Calculated properties

## Zr3NbGa2C2 in P3m1, trigonal, (11-20) surface, t_film = 6.5 Å
GGA-PBEsol results
E_surf: 2.2 J/m^2

## Mg2Cd3S3Te2 in R3m, (11-20) surface, 4.3 Å film
GGA-PBEsol results
electron affinity (EA): 3.5 eV

## Sc2Zn2Sn in P4/mbm, tetragonal, neutral missing Sc atom, 30-atom supercell, elemental reference states
LDA results
remark: doubtful: it includes the strain energy of another functional's geometry
formation energy E_f: 3.2 eV

## YPd4Ga8 in I4/mmm
optB88-vdW results
electronic DOS in a window of about ±0.4 eV centered on the Fermi energy: 0.333 states/eV per atom

## CrSbS3 in Pnma, orthorhombic, (001) surface, t_film = 18.8 Å
r²SCAN+rVV10 results
net magnetic moment μ: 0.6 μB/atom

## MnNiSn in P63/mmc, hexagonal, (10-10) surface, t_film = 11.2 Å
HSE06 results
remark: doubtful: it includes the strain energy of another functional's geometry
E_surf: 1.2 J/m^2

## Ag2AlGaSSe3 in P1
WC results
remark: doubtful: it includes the strain energy of another functional's geometry
formation energy referenced to the C2 phases of Ag2Al2SSe3 and Ag2Ga2SSe3: 1.951 meV/atom

## La2Ir3CuP4 in P-4m2, tetragonal, neutral B in an interstitial position, 30-atom supercell, elemental reference states
GGA-PBEsol results
formation energy E_f: 1.4 eV

## Co4CuGa5 in P4/mmm, tetragonal, (110) surface, t_film = 8.0 Å
GGA-PBEsol results
remark: doubtful
spin polarisation in the vicinity of the Fermi level: -4.89 %

## SrPdSb in P63/mmc, Ag substituting for Pd, 1 in 12
r²SCAN results
unit-cell parameter a: 4.557 Å
c: 18.32 Å
average distance from the dopant site to its 3 nearest neighbors: 2.685 Å
relative change in volume per atom: 0.666 %

## ZrAsS in Immm, orthorhombic, (100) surface, t_film = 3.6 Å
r²SCAN+SOC results
electronic DOS in a window of about ±0.2 eV centered on the Fermi energy: 0.130 states/eV per atom

## Nb3Ir4Zn in P4/mmm, tetragonal, (110) surface, t_film = 10.1 Å
HSE06 results
computed VBM–CBM gap: 0.0 eV

## chalcopyrite CuInS2 in I-42d, tetragonal, Cd at the Cu position, x_Cd = 25%
HSE06 results
computed largest energy gap near the Fermi level: 0.873 eV
computed ε(lowest unoccupied) − ε(highest occupied): 0.000 eV
experimental value: undoped CuInS2 (tetragonal, I-42d): band gap = 1.5 eV (direct)

## Mg4YPt5 in P4/mmm
r²SCAN results
enthalpy of formation: -0.9 eV per atom

## Ti2PSe2 in R-3m, rhombohedral, 2D form, layer count 1
rVV10 results
cleavage energy: 0.5 J/m^2

## LaPtGe2 in Cmcm, orthorhombic, (001) surface, t_film = 8.8 Å
SG4 results
electronic DOS in a window of about ±0.2 eV centered on the Fermi energy: 0.505 states/eV per atom

## ZrAuGa in P63mc, hexagonal
r²SCAN results
computed VBM–CBM gap: 0.0 eV

## tetragonal Nb4N3, Zn at the Nb position (5-fold site), on 1 of 20 sublattice sites
optB88-vdW results
remark: doubtful: it includes the strain energy of another functional's geometry
ΔE_sub: 2.1 eV

## Ag3AsS4 in Pmn21, orthorhombic
sX-LDA results
computed largest energy gap near the Fermi level: 1.472 eV
computed ε(lowest unoccupied) − ε(highest occupied): 1.472 eV

## kappa-Co3AlC in Pm-3m, Si substituting for Al, 12.5% Si
r²SCAN+rVV10 results
electronic DOS in a window of about ±0.4 eV centered on the Fermi energy: 0.696 states/eV per atom

## BaAg2GaGe, slab model of the (100) surface, thickness: approx. 9 Å, indexing: ordered cell
AM05 results
workfunction: 3.2 eV

## Ba2Cu2O3, slab model of the (100) surface, thickness: approx. 13 Å, indexing: ordered cell
LDA results
electron affinity (EA): 1.9 eV

## CdGeP2 chalcopyrite, Si at the P position, x_Si = 6.25%
r²SCAN results
total spin moment ms of the cell: 1 Bohr magnetons
maximum site-projected spin moment: 0.243 Bohr magnetons

## Hf3Fe2Ni in P4/mmm
GGA-PBEsol results
electronic DOS in a window of about ±0.4 eV centered on the Fermi energy: 0.784 states/eV per atom